r²SCAN gives a Zn atom (bonded to 4 O; to 5 O without the defect; 2.32 Å from the defect) at an O vacancy (charge +2; the missing O was bonded to 2 Ga and 2 Zn; nearest metals Ga at 2.1 Å, Zn at 2.2 Å, Zn at 2.3 Å, Ga at 2.3 Å and In at 3.4 Å) in amorphous InGaZnO4 generated with a cooling rate of 3 K/ps (remark: not checked against measurements; a learned potential made the glass; without the cell's charged background, about 0.2 eV higher per unit of positive charge; with the core hole its sign may differ) an initial-state Zn 1s core-level binding energy shift relative to the Zn average in the defect-free film of 0.41 eV and an initial-state Zn 1s core-level binding energy shift relative to the same atom in the defect-free structure of 0.68 eV.

r2SCAN-D4//ωB97X-D3(BJ) predicts that the vapor-phase elimination of atomic Cl from CF3Cl to give CF3 (remark: not checked against measurements) has a BDE at 0 K of 3.58 eV.

r2SCAN on PBEsol geometries predicts that antisite disorder in Al3Ti [I4/mmm] (D022 structure, long-range order parameter 0.89, where 1 is ordered and 0 random) has an approximate Ti share of the projected DOS at the Fermi level of 87 % and an approximate Al share of the projected DOS at the Fermi level of 13 %.

r²SCAN predicts that polar orthorhombic (Pca21) HfO2 ((101) film at 0% biaxial strain, uniform polarization reversal with oxygen crossing the cation planes, through Pbcm) (remark: not checked against measurements) has a polarization reversal barrier of 187.1 meV per formula unit and a c-axis spontaneous polarization, half the polarization change on switching of 69.3 μC cm⁻².